Calculated properties

Q: What does optB88-vdW//r2SCAN+rVV10 give for the reaction OH* + BuSH → SBu* + H2O (BuSH = butanethiol) on amorphous Ta2O5 surface bearing 4.7 OH groups per nm² (simulation cell cross-section 1.27 nm²) (remark: not checked against measurements; one patch of a glass that a learned potential made; the slab has a lower form)?
A: The energy of the adsorbed products relative to the separated reactants is -0.93 eV, the ΔE_rxn (separated reactants → separated products) is -0.19 eV and the gaseous product desorption energy is 0.74 eV.

Q: What does HSE06-D3(BJ)//r2SCAN+rVV10 give for the reaction OH* + aniline → NHPh* + H2O on β-Si3N4(0001) surface with OH and NH densities of 6.0 and 6.0 nm⁻², respectively (simulation cell cross-section 1.50 nm²) (remark: not checked against measurements; the slab has a lower form)?
A: The energy of the adsorbed products relative to the separated reactants is 0.24 eV, the ΔE_rxn (separated reactants → separated products) is 0.70 eV, the ΔE_rxn (separated reactants → separated products, surface annealed) is 0.28 eV and the gaseous product desorption energy is 0.46 eV.

Task: estimate the optB88-vdW//rev-vdW-DF2 result for I transfer from Al(Me-amd)I* to the Al/Sc-terminated Al3Sc(111) surface to give Al(Me-amd)* and I* (Me-amd: N,N'-dimethylacetamidinate) (remark: this method puts whole depositions too far uphill).
Answer: reaction energy at infinite separation of the adsorbed species 0.08 eV

Task: estimate the optB88-vdW//rev-vdW-DF2 result for the reaction IrF* → Ir* + F* on Ir(111) precovered with 3.9 CO per nm² (1.03 nm² cell) (remark: this method puts whole depositions too far uphill).
Answer: reaction energy at infinite separation of the adsorbed species 1.33 eV

Task: estimate the rev-vdW-DF2 result for the surface reaction SiH2_ads → SiH_ads + H_ads on single-crystal Cu(111) (remark: not checked against measurements).
Answer: reaction energy at infinite separation of the adsorbed species -0.03 eV

Q: What does optB88-vdW//rev-vdW-DF2 give for the conversion of Al(N(CH3)2)Cl(ad) to AlCl(ad) + N(CH3)2(ad) on the mixed Al/Co termination of CoAl(110) (remark: this method puts whole depositions too far uphill)?
A: The reaction energy at infinite separation of the adsorbed species is 0.28 eV.

Task: estimate the HSE06-D3(BJ)//r2SCAN+rVV10 result for the reaction SiH2CH3* + H* → SiH2* + CH4(g) (elimination from an adsorbed fragment; the group's CH3 leaves with the other site's H) at two bonded surface atoms (Ge-SiH2CH3 and Ge-H) on otherwise H-covered Si(110) (1.25 nm² cell) (remark: not checked against measurements).
Answer: reaction energy (to the separated products, at the best site found) 1.40 eV

Task: estimate the r2SCAN+rVV10 result for the reaction Al(CH3)3(g) → Al(CH3)2* + CH3* (dissociative adsorption; Al(CH3)2 goes to the Al rest atom and CH3 to the Al adatom) at an adatom and the nearest rest atom (bare Al and bare Al) on clean AlN(0001) (2×2) Al-adatom surface (slab area 1.00 nm² per cell) (remark: not checked against measurements).
Answer: ΔE from reactants at infinite separation to product -2.56 eV